First-principles data

compound	space group	case	method	remark	result
ternary skutterudite Ge3Ir2S3	R-3	Se replacing S, Wyckoff position 18f (0.05, 0.6, 0.1), at the chemical potential limit most favorable to the defect	r²SCAN with HSE06 band edges	-	defect formation energy with EF halfway between the VBM and CBM 0.10 eV
orthorhombic Mg2SiSe4	Pnma	antisite Si on the Se sublattice, Wyckoff position 8d at (0.17, 0.52, 0.25)	r²SCAN with HSE06 band edges	further charges may be stable	emission FWHM at 300 K for electron capture in charge state +1 0.43 eV
monoclinic SnS2O6F2	P21/c	(010) face, outermost layer 2 O, subsurface S, OF and OF	r²SCAN+rVV10	-	surface energy γ 0.35 J/m2
rhombohedral Sn2Ag2Mg2Ca	R-3m	(0001) face, outermost layer Ca, subsurface Sn and, on the other side, outermost layer Sn, subsurface Ag	DFT-r2SCAN	-	average surface energy of the two slab faces 0.86 J/m2; average isotropic surface stress (positive = tensile) 0.4 N/m
monoclinic hafnium(IV) oxide	-	migration of the Ar interstitial, charge state 0	DFT-r2SCAN	-	migration barrier in the (1 0 0) plane 2.50 eV; migration barrier ΔEm in all three dimensions (upper limit) 2.74 eV
monoclinic Al2SrGeO6	C2/c	missing Sr atom	r²SCAN with HSE06 band edges	further charges may be stable	emission FWHM at 300 K for electron capture in charge state -1 0.76 eV
L12 Ru3Nb	-	(110) face, outermost layer a half-occupied layer of Ru, subsurface NbRu	DFT-r2SCAN	-	direction-averaged surface stress (tensile positive) 1.8 N/m
tetragonal Al2SbAs	I-42d	C replacing As, optimal growth conditions for forming the defect	r²SCAN+rVV10 with HSE06 band edges	-	formation energy at the VBM for charge state 0 1.91 eV; formation energy at the VBM for charge state -1 1.95 eV